{"compound": "AlLa3", "space_group": "Pm-3m, #221", "method": "r2SCAN", "magnetic moment [μB/atom]": 0.0}
{"compound": "MnP2Zn2", "space_group": "P-3m1, #164", "method": "r2SCAN+rVV10", "magnetic moment [μB/atom]": 0.0}